With harmonic transition-state theory on optB88-vdW//rev-vdW-DF2, we obtain for CH2C(CH)NH* → CH2C(CH)N* + H*, Al/Cu-terminated θ-CuAl2(101) (remark: the same calculation in rev-vdW-DF2 missed its lab check on barriers) a log10 of the reverse rate constant in s⁻¹ at 300 °C, per site at unit coverages of 0.0. With r2SCAN+rVV10//rev-vdW-DF2, we obtain for the reaction Ir(C2H4)2(Cp)* → Ir(cyclo[CCHCHCHCH])(C2H4)2* + H* on Ir(111) precovered with 5.6 NH per nm² (surface cell area 1.61 nm²) (remark: the same calculation in rev-vdW-DF2 missed its lab check on clean surfaces' barriers; counts from the reactant's rearranged layer; the search may have missed a lower arrangement of the layer) a transition-state energy relative to the gas-phase reactant of -0.61 eV.